DFT results

Within ωB97M-V//ωB97X-D3(BJ), gaseous Ru(EtCp)(dmpd) (name: (2,4-dimethylpentadienyl)(ethylcyclopentadienyl)ruthenium (DER)) (remark: the ion is at best metastable) is found to have a Ru 4d share of the extra electron's orbital in the rearranged anion of 49 %, a C 2p share of the extra electron's orbital in the rearranged anion of 38 %, a Ru 5s share of the extra electron's orbital in the rearranged anion of 5 % and a root-mean-square radius of the extra electron's orbital in the rearranged anion of 2.0 Å.